Calculated properties

## NiPdGe (space group P4/nmm)
PBE results
remark: doubtful: it includes the strain energy of another functional's geometry
enthalpy of formation: -0.40 eV atom⁻¹

## tetragonal LaB12Si (space group No. 123)
PBEsol results
enthalpy of formation: -0.03 eV atom⁻¹

## monoclinic HfS3 (space group No. 11), (001) in-plane biaxial strain of +3%
PBE+D3(BJ) results
atomic volume: 20.7 Å3/atom

## tetragonal SnZnO2 (space group No. 99)
PBE+D3 results
calculated electronic band gap: 1.51 eV

## trigonal GeC (space group No. 156), (0001) in-plane biaxial strain of -3%
MACE-MPA-0 (machine-learned potential) results
energy relative to the unstrained structure: 29.75 meV atom⁻¹
mean in-plane stress σ∥ (positive = tensile): -13.09 GPa

## TiTa2Si6 (space group C222), -1% uniaxial strain along [010]
PBEsol results
atomic volume: 14.1 Å3/atom

## monoclinic Ta5WC6 (space group No. 12)
PET-OMat-S (machine-learned potential) results
enthalpy of formation: -0.49 eV atom⁻¹

## ZrO2 (space group P42/nmc)
r2SCANh results
calculated electronic band gap: 5.49 eV
lab value: band gap 5.8 eV (tetragonal)

## rutile SnO2 (space group No. 136), (001) in-plane biaxial strain of -2%
SevenNet-l3i5 (machine-learned potential) results
remark: without LO-TO splitting
highest optical phonon frequency at Γ: 757 1/cm
lab value: unstrained SnO2 (rutile, P42/mnm): highest zone-centre phonon 777 cm⁻¹ (single crystal, B2g mode)

## Au3Pd5Sn8 (space group Pm)
PBEsol results
atomic volume: 20.6 Å3/atom

## TiSiN2O (space group Cc)
PBEsol results
remark: without LO-TO splitting
highest optical phonon frequency at Γ: 949 1/cm

## GaAl4P5 (space group Imm2)
r²SCAN results
calculated electronic band gap: 1.89 eV

## monoclinic Si2CGe (space group No. 8), (010) in-plane biaxial strain of -1.2%
PET-OMat-S (machine-learned potential) results
atomic volume: 14.9 Å3/atom

## cubic Li4FeF7 (space group No. 216)
PBEsol results
atomic volume: 12.3 Å3/atom

## TiVSi4 (space group F222)
r²SCAN results
DOS near EF (about ±0.2 eV): 0.318 states/eV per atom

## monoclinic MgSiO3 (space group No. 12), (001) in-plane biaxial strain of +2%
LDA results
electron effective mass: 0.38 m0